{"formula": "tungsten silicide (WSi2)", "sg": "I4/mmm, tetragonal", "case": "C11b structure, in tension along [111], other stresses relaxed", "xc": "r2SCAN meta-GGA", "remark": "past the first instability in r2SCAN", "interatomic distance for the most elongated Si–Si neighbor pair under 12.5% tensile strain [Å]": 2.915, "interatomic distance for the most elongated Si–Si neighbor pair under 15% tensile strain [Å]": 2.974, "interatomic distance for the most elongated Si–Si neighbor pair under 17.5% tensile strain [Å]": 3.075, "interatomic distance for the most elongated Si–Si neighbor pair under 18.1% tensile strain [Å]": 3.106, "interatomic distance for the most elongated Si–Si neighbor pair under 18.8% tensile strain [Å]": 3.137, "interatomic distance for the most elongated Si–Si neighbor pair under 19.4% tensile strain [Å]": 3.175}